DFT results

Compound	Space group	Case	Theory	Remark	Result	lab value
CaNi2In2	P-1	-	r2SCAN	-	unit-cell edge length a 4.013 Å; b-axis lattice constant 4.993 Å; length of lattice vector c 5.522 Å; mass density 6.413 g cm⁻³; average nearest-neighbor distance ⟨dNN⟩ 2.587 Å; Ca–neighbour distance averaged over the 14 closest atoms 3.324 Å	-
tetragonal calcium iridium cobalt silicide (CaIrCoSi2)	I-4m2	(1 0 0) facet, film 7.9 angstroms in thickness	PBEsol	-	electron work function 4.24 eV	-
tetragonal Ti8Ta intermetallic	I4/mmm	-	MS-PBEl	doubtful: it includes the strain energy of another functional's geometry	heat of formation 0.08 eV atom⁻¹	-
tetragonal YCuOSe	P4/nmm	lithium at the copper position, 1 of 8 replaced	optB88-vdW	-	calculated widest band gap in the vicinity of the Fermi level 1.370 eV; calculated HOMO-LUMO energy gap ΔEHL 1.370 eV	undoped YCuOSe (tetragonal, P4/nmm): optical gap = 2.58 eV (powder, direct, diffuse reflection)